DFT results

[r²SCAN] Ba2Au3In2 [C2/m, monoclinic]: orbital-resolved DOS at EF for Ba 5d (eV⁻¹ per Ba atom) = 0.50, orbital-resolved DOS at EF for Au 5d (eV⁻¹ per Au atom) = 0.049, orbital-resolved DOS at EF for In 5s (eV⁻¹ per In atom) = 0.046, orbital-resolved DOS at EF for In 5p (eV⁻¹ per In atom) = 0.60